BeIn2At4 (No. 227) by PBE-1/2 → PBE-1/2 lowest direct band gap minus fundamental band gap 0.83 eV